Calculated properties

4H-silicon carbide, point defect Fe_Si, 4H phase, neutral defects on hexagonal Si sites, average over crystal directions by PBEsol (partly with r²SCAN force constants) + T-matrix and Boltzmann transport (remark: the same calculation in r2SCAN missed its lab check; from a small supercell, whose images affect the defect strongly) => threshold defect concentration (10% decrease in lattice thermal conductivity κ_lat, 300 K) 7.7e+18 cm⁻³, threshold defect concentration (50% decrease in lattice thermal conductivity κ_lat, 300 K) 1.4e+20 cm⁻³